Simulation summary

Formula	Symmetry	System	Theory	Remark	Result
Al(CH3CH(CH2)CH3)3Cl* → Al(CH3CH(CH2)CH3)2Cl* + CH3CH(CH2)CH3* step on Al-terminated ZrAl3(110) in the D0₂₃ (tI16) structure	-	-	harmonic transition-state theory on optB88-vdW//rev-vdW-DF2	the same calculation in rev-vdW-DF2 missed its lab check on barriers; the barrier may be too low, as DFT didn't follow the whole path	log10(k_f/s⁻¹) at 200 °C 8.9; log10(k_f/s⁻¹) at 300 °C 9.8; log10(k_f/s⁻¹) at 400 °C 10.4; common logarithm of the rate constant of the back reaction in s⁻¹ per site, at 300 °C and unit coverages 6.0
gas-phase reaction BCl3 + CH3SH → BCl2SCH3 + HCl	-	-	ωB97X-D3(BJ)	-	activation entropy ΔS‡ at 298 K and 1 bar for the singlet pathway from isolated reactants -157.9 J/(mol K); ΔZPE‡ (singlet, relative to separated reactants) -4.4 kJ mol⁻¹
magnesium oxide MgO	Fm-3m	gallium–nitrogen defect pair (Ga_Mg–N_O), lowest-energy configuration for each charge state	r²SCAN	the supercell may bias an open shell's anisotropy; not checked against measurements	lowest (most negative or least positive) strain derivative of the formation energy among defect orientations, (001) biaxial tension, charge state +1, Fermi level at the valence band maximum -49 meV/%; biaxial strain coefficient of the defect formation energy ((001) plane, tensile positive), highest value over all orientations, charge state +1, Fermi energy at the valence-band edge -25 meV/%; strain derivative of the defect formation energy for uniaxial stress along [110] (tensile strain positive), charge state +1, E_F at the VBM, minimum over defect orientations -57 meV/%; formation energy change per unit tensile strain under [110] uniaxial stress, highest value over orientations, q = +1, E_F at the valence band maximum 11 meV/%
Ru(0001) covered by a quarter monolayer of hcp-hollow O in a (2×2) structure	-	band of the bend of CH bonded to two C and Ru (mixed with the C-C stretch of CH bonded to two C and Ru; the 3rd highest in wavenumber of 5 such; 6 modes per cell) at the reacting site after the step RuCp2 → C10H9Ru* + H* (RuCp2 dissociates at a C-H bond of a ring), simulation cell of 1.0 nm²	PBEsol	such values missed their lab check in r2SCAN+rVV10; the product may have lower forms	intensity-weighted ⟨ν̃_harm⟩ 989 cm⁻¹
niobium carbide NbC	Fm-3m	migration of the nitrogen interstitial	PBEsol + harmonic transition-state theory on rescaled r2SCAN geometries and vibrations	not checked against measurements; the barrier differs much at the rougher settings that chose the path; most of the impurity would be trapped at vacancies, so a measured diffusivity would be lower	base-10 logarithm of the diffusivity D (m²/s) at 100 °C -22.2; base-10 logarithm of the diffusivity D (m²/s) at 400 °C -15.7; base-10 logarithm of the diffusivity D (m²/s) at 800 °C -12.7; diffusion E_a (local Arrhenius slope, 400 °C) 1.07 eV; base-10 logarithm of the Arrhenius prefactor for diffusion in m²/s at 400 °C -7.6
O_i close to the Si(001)–HfO2 boundary	-	0.9 Å into the amorphous HfO2 from interface 2, the lower (001) face of Si against HfO2, bonded to 1 Hf + 1 Si at charge 0, bonded to 1 Hf + 1 Si at charge -2, Fermi level at the VBM of Si, against O2 molecules	HISS	one site in one model; its rebonding leaves an atom further out short of a bond; not checked against measurements	defect formation energy in charge state -1 -0.27 eV
molybdenum sulfide MoS2	-	recoiling S atom, 2H phase, Mo coordination 3, 150 atoms, 0 K, r2SCAN+rVV10 a and c, Miller-Bravais recoil direction [-0.18 -0.82 1 0.12], 50° from the nearest bond, impact parameter 0.8 Å relative to the Mo atom 3.9 Å ahead	r2SCAN molecular dynamics	-	max. PKA displacement (E_PKA = 6.91 eV) 1.27 angstrom; max. PKA displacement (E_PKA = 9.95 eV) 1.91 angstrom; max. PKA displacement (E_PKA = 11.9 eV) 2.44 angstrom; max. PKA displacement (E_PKA = 14.3 eV) 2.79 angstrom; max. PKA displacement (E_PKA = 17.2 eV) 3.14 angstrom; max. PKA displacement (E_PKA = 20.6 eV) 4.13 angstrom
8-formula-unit perovskite BaZrO3 cell containing 1 In and 1 Ta in place of Zr atoms	-	lowest-energy configuration in the search, zero-stress geometry, symmetry P-1	r2SCAN+rVV10	not checked against measurements; its symmetry isn't settled	mean distance between indium and its coordinating neighbours 2.150 angstrom; length of the shortest bond to any indium atom 2.121 angstrom; effective CN of In atoms 5.9; largest indium shift from the ideal position 0.00 angstrom; largest oxygen shift from the ideal position 0.13 angstrom
gaseous SiH2(NH2)2	-	name: diaminosilane	G0W0@ωB97X-D3(BJ)//ωB97X-D3(BJ)	-	ionization energy of occupied level 7, counted from the highest, degenerate levels grouped 18.1 eV
non-crystalline In–Ga–Zn oxide with [In]:[Ga]:[Zn] = 3:2:1	-	O atom (bonded to 2 In and 1 Ga; 2.39 Å from the defect) at interstitial H (charge -1; as H on metal; nearest metals In at 1.8 Å, Ga at 1.9 Å, Ga at 2.3 Å, In at 2.6 Å and Ga at 3.7 Å)	r²SCAN	not checked against measurements; a learned potential made the glass; usually not the lowest form at this charge; includes a lasting rearrangement of the glass; without the cell's charged background, about 0.2 eV higher per unit of positive charge; with the core hole its sign may differ	initial-state contribution to the O 1s binding energy shift from the average over O atoms in the defect-free film -0.21 eV; initial-state O 1s core-level binding energy shift relative to the same atom in the defect-free structure 0.06 eV
W	Im-3m	step along [-111] on the (211) surface, 1 ML high, unreconstructed	PBEsol	not checked against measurements; not converged with the slab's thickness or the k-mesh; not resolved from the numerical error	prefactor A of the repulsive energy per unit length A/w² between steps a distance w apart -451 meV Å
ZnO (P63mc) with V on 6.25% of the Zn sites (2.6×10²¹ cm⁻³)	-	periodic array of neutral dopants, at the undoped r2SCAN lattice, no spin-orbit coupling	HSE06 on r2SCAN geometries	this method missed its lab check	computed bandgap shift of the undoped host with the same number of added electrons and a uniform compensating background -0.273 eV; optical bandgap increase of the undoped host with as many excess electrons in a homogeneous neutralizing background 1.819 eV; m*_e,opt of the undoped host at matched carrier density with jellium compensation 0.531 mₑ; unscreened plasma frequency of the undoped host with the same number of electrons in a jellium background 2.62 eV